Computed values

| crystal | symmetry | case | theory | remark | result |
|---|---|---|---|---|---|
| diamond cubic Si | Fd$\bar{3}$m, cubic | $\mathrm{C_{i}}$–$\mathrm{Ga_{Si}}$ pair | HSE06 | - | pair binding energy (E$_F$ at midgap, positive if bound) 0.59 eV; pair binding energy (E$_F$ at the CBM, positive if bound) 0.26 eV; pair binding energy (neutral pair from neutral constituents, positive if bound) 1.16 eV |
| hexagonal La$_2$O$_3$ | - | $\mathrm{Ge_{La}}$–$\mathrm{Ge_{La}}$ pair | HSE06 | - | pair binding energy (E$_F$ at midgap, positive if bound) -0.13 eV; pair binding energy (neutral pair from neutral constituents, positive if bound) 1.97 eV |
| monoclinic HfO2 | P21/c | Ba on Hf's site next to interstitial H | r2SCAN | - | pair binding energy ($\mathrm{Ba_{Hf}}$ (q = -2) + $\mathrm{H_{i}}$ (q = +1) → ($\mathrm{Ba_{Hf}}$-$\mathrm{H_{i}}$) (q = -1), positive if bound) 0.78 eV; pair binding energy ($\mathrm{Ba_{Hf}}$ (q = -2) + $\mathrm{H_{i}}$ (q = -1) → ($\mathrm{Ba_{Hf}}$-$\mathrm{H_{i}}$) (q = -3), positive if bound) 0.25 eV |
| bixbyite In$_2$O$_3$ | - | $\mathrm{Sn_{In}}$–$\mathrm{Hf_{In}}$ pair | HSE06 | - | pair binding energy (Fermi level at the host's own trapped hole's level, positive if bound) -0.32 eV; pair binding energy (E$_F$ at midgap, positive if bound) -0.32 eV; pair binding energy (E$_F$ at the CBM, positive if bound) -0.32 eV; pair binding energy (neutral pair from neutral constituents, positive if bound) -0.32 eV |
| MgO | Fm-3m | F on O's site next to a vacancy of Mg | HSE06 | - | pair binding energy ($\mathrm{F_{O}}$ (q = +1) + $\mathrm{V_{Mg}}$ (q = +1) → ($\mathrm{F_{O}}$-$\mathrm{V_{Mg}}$) (q = +2), positive if bound) 0.36 eV; pair binding energy ($\mathrm{F_{O}}$ (q = +1) + $\mathrm{V_{Mg}}$ (q = 0) → ($\mathrm{F_{O}}$-$\mathrm{V_{Mg}}$) (q = +1), positive if bound) 0.69 eV; pair binding energy ($\mathrm{F_{O}}$ (q = +1) + $\mathrm{V_{Mg}}$ (q = -1) → ($\mathrm{F_{O}}$-$\mathrm{V_{Mg}}$) (q = 0), positive if bound) 1.14 eV; pair binding energy ($\mathrm{F_{O}}$ (q = +1) + $\mathrm{V_{Mg}}$ (q = -2) → ($\mathrm{F_{O}}$-$\mathrm{V_{Mg}}$) (q = -1), positive if bound) 1.45 eV |
| wurtzite GaN | P63mc | vacancy of Ga next to interstitial H | r2SCAN | - | pair binding energy ($\mathrm{V_{Ga}}$ (q = 0) + $\mathrm{H_{i}}$ (q = +1) → ($\mathrm{V_{Ga}}$-$\mathrm{H_{i}}$) (q = +1), positive if bound) 2.45 eV; pair binding energy ($\mathrm{V_{Ga}}$ (q = -1) + $\mathrm{H_{i}}$ (q = +1) → ($\mathrm{V_{Ga}}$-$\mathrm{H_{i}}$) (q = 0), positive if bound) 3.35 eV; pair binding energy ($\mathrm{V_{Ga}}$ (q = -2) + $\mathrm{H_{i}}$ (q = +1) → ($\mathrm{V_{Ga}}$-$\mathrm{H_{i}}$) (q = -1), positive if bound) 3.87 eV; pair binding energy ($\mathrm{V_{Ga}}$ (q = -3) + $\mathrm{H_{i}}$ (q = +1) → ($\mathrm{V_{Ga}}$-$\mathrm{H_{i}}$) (q = -2), positive if bound) 4.34 eV |
| ordered Hf$_{0.5}$Zr$_{0.5}$O$_2$ | Pc, monoclinic | $\mathrm{Sr_{Hf}}$–$\mathrm{Al_{Hf}}$ pair, alloy in an ordered configuration | PBE0 | the host may rearrange around Al_Hf–Sr_Hf(-1) | pair binding energy ($\mathrm{Al_{Hf}}$ (q = -1) + $\mathrm{Sr_{Hf}}$ (q = 0) → ($\mathrm{Al_{Hf}}$-$\mathrm{Sr_{Hf}}$) (q = -1), positive if bound) 1.49 eV |
| rutile GeO$_2$ | P4$_2$/mnm, tetragonal | $\mathrm{Sb_{Ge}}$–$\mathrm{Al_{Ge}}$ pair | HSE06 | - | pair binding energy ($\mathrm{Al_{Ge}}$ (q = -1) + $\mathrm{Sb_{Ge}}$ (q = +1) → ($\mathrm{Al_{Ge}}$-$\mathrm{Sb_{Ge}}$) (q = 0), positive if bound) 0.47 eV |
| 4H-SiC | - | $\mathrm{H_{i}}$–$\mathrm{O_{C}}$ pair | HSE06 | - | pair binding energy (E$_F$ at the VBM, positive if bound) -0.83 eV; pair binding energy (E$_F$ at midgap, positive if bound) 1.55 eV; pair binding energy (E$_F$ at the CBM, positive if bound) 0.55 eV; pair binding energy (neutral pair from neutral constituents, positive if bound) 2.28 eV |
| beta-Si$_3$N$_4$ | P6$_3$/m, hexagonal | $\mathrm{O_{N}}$–$\mathrm{O_{N}}$ pair | PBE0 | - | pair binding energy ($\mathrm{O_{N}}$ (q = +1) + $\mathrm{O_{N}}$ (q = +1) → ($\mathrm{O_{N}}$-$\mathrm{O_{N}}$) (q = +2), positive if bound) -0.55 eV |
| monoclinic ZrO$_2$ | P2$_1$/c, monoclinic | $\mathrm{Sc_{Zr}}$–$\mathrm{C_{O}}$ pair | r2SCAN | - | pair binding energy ($\mathrm{C_{O}}$ (q = +2) + $\mathrm{Sc_{Zr}}$ (q = -1) → ($\mathrm{C_{O}}$-$\mathrm{Sc_{Zr}}$) (q = +1), positive if bound) 0.91 eV; pair binding energy ($\mathrm{C_{O}}$ (q = -2) + $\mathrm{Sc_{Zr}}$ (q = -1) → ($\mathrm{C_{O}}$-$\mathrm{Sc_{Zr}}$) (q = -3), positive if bound) -0.65 eV |
| CuAu-I ordered InGaAs2 | P-4m2 | Zn on Ga's site next to a vacancy of Ga, an ordered alloy | HSE06 | Zn_Ga–v_Ga(-1) can rearrange into a lower defect; Zn_Ga–v_Ga can rearrange into a lower defect; v_Ga can rearrange into a lower defect | pair binding energy (E$_F$ at the VBM, positive if bound) 0.05 eV; pair binding energy (neutral pair from neutral constituents, positive if bound) 0.05 eV |
| α-quartz SiO$_2$ | - | $\mathrm{N_{O}}$–$\mathrm{B_{Si}}$ pair | HSE06 | - | pair binding energy ($\mathrm{B_{Si}}$ (q = 0) + $\mathrm{N_{O}}$ (q = +1) → ($\mathrm{B_{Si}}$-$\mathrm{N_{O}}$) (q = +1), positive if bound) 2.85 eV; pair binding energy ($\mathrm{B_{Si}}$ (q = 0) + $\mathrm{N_{O}}$ (q = 0) → ($\mathrm{B_{Si}}$-$\mathrm{N_{O}}$) (q = 0), positive if bound) 1.73 eV; pair binding energy ($\mathrm{B_{Si}}$ (q = -1) + $\mathrm{N_{O}}$ (q = 0) → ($\mathrm{B_{Si}}$-$\mathrm{N_{O}}$) (q = -1), positive if bound) 0.23 eV; pair binding energy ($\mathrm{B_{Si}}$ (q = -1) + $\mathrm{N_{O}}$ (q = -1) → ($\mathrm{B_{Si}}$-$\mathrm{N_{O}}$) (q = -2), positive if bound) -1.77 eV |
| wurtzite AlN | P6$_3$mc, hexagonal | $\mathrm{Si_{Al}}$–$\mathrm{Si_{Al}}$ pair | HSE06 | - | pair binding energy (E$_F$ at the VBM, positive if bound) -0.63 eV; pair binding energy (E$_F$ at midgap, positive if bound) -0.63 eV; pair binding energy (E$_F$ at the CBM, positive if bound) 0.69 eV; pair binding energy (neutral pair from neutral constituents, positive if bound) 0.93 eV |
| sinoite (Si$_2$N$_2$O) | - | $\mathrm{V_{O}}$–$\mathrm{V_{O}}$ pair | HSE06 | v_O–v_O(+4) may not be converged | pair binding energy (E$_F$ at the VBM, positive if bound) -1.82 eV |
| corundum (Al$_2$O$_3$) | - | $\mathrm{Mg_{Al}}$–$\mathrm{Mg_{Al}}$ pair | HSE06 | - | pair binding energy ($\mathrm{Mg_{Al}}$ (q = 0) + $\mathrm{Mg_{Al}}$ (q = +1) → ($\mathrm{Mg_{Al}}$-$\mathrm{Mg_{Al}}$) (q = +1), positive if bound) 0.20 eV; pair binding energy ($\mathrm{Mg_{Al}}$ (q = 0) + $\mathrm{Mg_{Al}}$ (q = 0) → ($\mathrm{Mg_{Al}}$-$\mathrm{Mg_{Al}}$) (q = 0), positive if bound) 0.31 eV; pair binding energy ($\mathrm{Mg_{Al}}$ (q = -1) + $\mathrm{Mg_{Al}}$ (q = 0) → ($\mathrm{Mg_{Al}}$-$\mathrm{Mg_{Al}}$) (q = -1), positive if bound) 0.14 eV; pair binding energy ($\mathrm{Mg_{Al}}$ (q = -1) + $\mathrm{Mg_{Al}}$ (q = -1) → ($\mathrm{Mg_{Al}}$-$\mathrm{Mg_{Al}}$) (q = -2), positive if bound) -0.48 eV |